* Hf2ZrTiGe4O16 (Pmm2, no. 25): WC (remark: doubtful: it includes the strain energy of another functional's geometry) mixing energy relative to HfTiGe2O8 and HfZrGe2O8 in the Imm2 structure 4.410 meV/atom